First-principles data

With r²SCAN, we obtain for the Ti3B4C(01-15) surface in No. 166 a γ_surf of 3.27 J m-2.
With PBEsol, we obtain for the Pt4ZnSi3(210) surface in No. 31 a γ_surf of 1.46 J m-2.